With HSE06 on r²SCAN geometries, we obtain for an O atom (bonded to 2 In, 1 Ga and 1 Zn; 3.30 Å from the defect) at an O vacancy (charge +2; the missing O was bonded to 2 In and 1 Ga; nearest metals In at 2.2 Å, Ga at 2.3 Å, In at 2.4 Å, In at 3.3 Å and Ga at 3.6 Å) in reduced-density amorphous InGaZnO4 (ρ = 5.53 g cm⁻³) (remark: such values missed their lab check; a learned potential made the glass; the sign means little, as η is near 1) a ¹⁷O QCC (C_Q) of -3.03 MHz.